the lithium silver scandium selenide LiAgSc2Se4 in I-4 was studied in BEEF-vdW, where its hole mass (harmonic mean over directions) equals 1.961 m_e.

Within DFT-r2SCAN, Pb3S2Se in C2/c (remark: doubtful) is found to have a hole mass (harmonic mean over directions) of 0.146 m_e.

Within DFT-PBEsol, Sn4SeSTe2 in Pm is found to have a hole mass (harmonic mean over directions) of 0.207 m_e, a shear modulus (Hill average) of 19.42 GPa, a Young's modulus (Hill average) of 48.64 GPa, a highest zone-centre vibration of the computed cell of 251.6 cm⁻¹, an energy of mixing from Sn2STe and Sn2SeTe in the Pmc21 structure of 0.366 meV/atom and a Poisson's ratio (Hill average) of 0.252.

Within DFT-PBEsol, SrBi2HfSO5 in P1 is found to have a hole mass (harmonic mean over directions) of 0.885 m_e.

Al4GaSb3Se3 in Pmm2 was studied in DFT-r2SCAN, where its hole mass (harmonic mean over directions) equals 0.244 m_e and its energy of mixing from Al5Sb3Se3 and Ga5Sb3Se3 in the Pmm2 structure equals -24.56 meV/atom.

Within DFT-PBEsol, the magnesium zinc tin selenide MgZn2SnSe4 in I-42m is found to have a hole mass (harmonic mean over directions) of 0.692 m_e and a highest zone-centre vibration of the computed cell of 291.6 cm⁻¹.

An atomically thin sheet of In2Ga4Te5Se in Cm (layer count 1) was studied in r²SCAN+D3(BJ), where its hole mass (harmonic mean over directions) equals 0.363 m_e.

Li2TlAsS4 in I-42m was studied in r²SCAN+SOC (remark: doubtful), where its hole mass (harmonic mean over directions) equals 0.715 m_e.